Q: What does PBEsol+DMFT give for ScCr₂AlS₆ (space group R3)?
A: The largest screened d-shell local moment in the paramagnetic phase is 3.098 Bohr magnetons and the largest equal-time local magnetic moment of any d shell is 3.312 Bohr magnetons.

Task: estimate the PBEsol+DMFT result for a neutral Fe vacancy in Ba3CaFe2O9 (space group P-3m1) (30-atom cell).
Answer: largest screened d-shell local moment in the paramagnetic phase 2.909 Bohr magnetons and largest equal-time local magnetic moment of any d shell 3.170 Bohr magnetons

Q: What does PBEsol+DMFT give for IrNi₂Sb₆ (101̄0) (space group P3̄1m) (thickness t = 11.5 Å)?
A: The largest screened d-shell local moment in the paramagnetic phase is 0.114 Bohr magnetons, the largest equal-time local magnetic moment of any d shell is 0.969 Bohr magnetons and the ratio of the quasiparticle effective mass to the band mass is 1.112.

Q: What does PBEsol+DMFT give for VRhSb (110) (space group F4̄3m) (thickness t = 10.6 Å)?
A: The largest screened d-shell local moment in the paramagnetic phase is 2.531 Bohr magnetons and the largest equal-time local magnetic moment of any d shell is 2.899 Bohr magnetons.

Q: What does PBEsol+DMFT give for Na5Co2S4Br (space group Imm2)?
A: The largest screened d-shell local moment in the paramagnetic phase is 2.804 Bohr magnetons and the largest equal-time local magnetic moment of any d shell is 2.844 Bohr magnetons.

Task: estimate the PBEsol+DMFT result for Mn₄AlC₂As (112̄0) (space group P6̄m2) (thickness t = 4.4 Å).
Answer: largest screened d-shell local moment in the paramagnetic phase 2.224 Bohr magnetons and largest equal-time local magnetic moment of any d shell 2.781 Bohr magnetons

Task: estimate the PBEsol+DMFT result for Pt substituting for Au (next to 10 Au and 2 Cr) in CrAu8 (space group I4/mmm) (1 in 24).
Answer: largest screened d-shell local moment in the paramagnetic phase 4.470 Bohr magnetons and largest equal-time local magnetic moment of any d shell 4.534 Bohr magnetons

Q: What does PBEsol+DMFT give for Mn2Ga2Ge (space group P-3m1)?
A: The largest screened d-shell local moment in the paramagnetic phase is 2.049 Bohr magnetons and the largest equal-time local magnetic moment of any d shell is 2.694 Bohr magnetons.

Task: estimate the PBEsol+DMFT result for Ru replacing Ti (site 1 of 2) in BaTiO₃ (space group C222₁) (1 of 6 replaced).
Answer: largest screened d-shell local moment in the paramagnetic phase 1.632 Bohr magnetons and largest equal-time local magnetic moment of any d shell 2.026 Bohr magnetons

Task: estimate the PBEsol+DMFT result for the (110) surface of La2IrPd (space group Fm-3m) (7.6 Å film).
Answer: largest screened d-shell local moment in the paramagnetic phase 0.011 Bohr magnetons, largest equal-time local magnetic moment of any d shell 0.747 Bohr magnetons and ratio of the quasiparticle effective mass to the band mass 1.001

Q: What does PBEsol+DMFT give for Nb replacing Ti in ordered Zr₀.₅Ti₀.₅B₂ (space group P6/mmm) (x_Nb = 11.1%)?
A: The largest screened d-shell local moment in the paramagnetic phase is 0.082 Bohr magnetons and the largest equal-time local magnetic moment of any d shell is 1.671 Bohr magnetons.

Task: estimate the PBEsol+DMFT result for the (110) surface of CsVS3 (space group P-1) (9.9 Å film).
Answer: largest screened d-shell local moment in the paramagnetic phase 0.669 Bohr magnetons and largest equal-time local magnetic moment of any d shell 1.848 Bohr magnetons

Task: estimate the PBEsol+DMFT result for the (110) surface of V2Cr2GaSe8 (space group Imm2) (15.1 Å film).
Answer: largest screened d-shell local moment in the paramagnetic phase 3.199 Bohr magnetons and largest equal-time local magnetic moment of any d shell 3.447 Bohr magnetons

Q: What does PBEsol+DMFT give for Ag replacing Ir in TiFe₂Ir (space group F4̄3m) (1 of 8 replaced)?
A: The largest screened d-shell local moment in the paramagnetic phase is 2.641 Bohr magnetons and the largest equal-time local magnetic moment of any d shell is 2.840 Bohr magnetons.

Q: What does PBEsol+DMFT give for Cr₄CuTe₈ (space group F4̄3m)?
A: The largest screened d-shell local moment in the paramagnetic phase is 3.268 Bohr magnetons and the largest equal-time local magnetic moment of any d shell is 3.501 Bohr magnetons.

Q: What does PBEsol+DMFT give for a neutral V vacancy in SrVNiAs2 (space group I-4m2) (25-atom cell)?
A: The largest screened d-shell local moment in the paramagnetic phase is 0.508 Bohr magnetons and the largest equal-time local magnetic moment of any d shell is 1.993 Bohr magnetons.

Q: What does PBEsol+DMFT give for rutile MoO₂ (110) (thickness t = 6.9 Å)?
A: The largest screened d-shell local moment in the paramagnetic phase is 0.242 Bohr magnetons, the largest equal-time local magnetic moment of any d shell is 1.662 Bohr magnetons and the ratio of the quasiparticle effective mass to the band mass is 1.231.

Task: estimate the PBEsol+DMFT result for Ta2PdS6 (space group C2/m).
Answer: largest screened d-shell local moment in the paramagnetic phase 0.005 Bohr magnetons and largest equal-time local magnetic moment of any d shell 0.850 Bohr magnetons

Q: What does PBEsol+DMFT give for Sn replacing Ni in ilmenite NiTiO₃ (x_Sn = 25%) (remark: not the ground state)?
A: The largest screened d-shell local moment in the paramagnetic phase is 1.876 Bohr magnetons and the largest equal-time local magnetic moment of any d shell is 1.917 Bohr magnetons.

Task: estimate the PBEsol+DMFT result for a neutral Te-site vacancy (next to 2 Mo and 1 W) in ordered W₀.₂₅Mo₀.₇₅STe (space group Pmm2) (periodic cell with 24 atoms).
Answer: largest screened d-shell local moment in the paramagnetic phase 0.120 Bohr magnetons and largest equal-time local magnetic moment of any d shell 1.794 Bohr magnetons

Q: What does PBEsol+DMFT give for NbNi₁₄Zn (space group P4/mmm)?
A: The largest screened d-shell local moment in the paramagnetic phase is 0.352 Bohr magnetons and the largest equal-time local magnetic moment of any d shell is 1.743 Bohr magnetons.

Task: estimate the PBEsol+DMFT result for CoSe (space group R3̄m).
Answer: largest screened d-shell local moment in the paramagnetic phase 0.333 Bohr magnetons, largest equal-time local magnetic moment of any d shell 1.525 Bohr magnetons and ratio of the quasiparticle effective mass to the band mass 1.600

Q: What does PBEsol+DMFT give for NiB2O4 (space group C2/c) (remark: not the ground state)?
A: The largest screened d-shell local moment in the paramagnetic phase is 1.884 Bohr magnetons and the largest equal-time local magnetic moment of any d shell is 1.914 Bohr magnetons.

Q: What does PBEsol+DMFT give for a neutral V vacancy in ZrVPt6 (space group P4/mmm) (32-atom cell)?
A: The largest screened d-shell local moment in the paramagnetic phase is 1.044 Bohr magnetons and the largest equal-time local magnetic moment of any d shell is 2.089 Bohr magnetons.